DFT results

gaseous Ge(dmae)2⁻, doublet, rearranged, anion of: bis(2-dimethylaminoethoxo)germanium by ωB97X-D3(BJ) (remark: the ion is at best metastable) → Hirshfeld charge on the Ge atom -0.12 e, Hirshfeld spin population on the Ge atom 0.78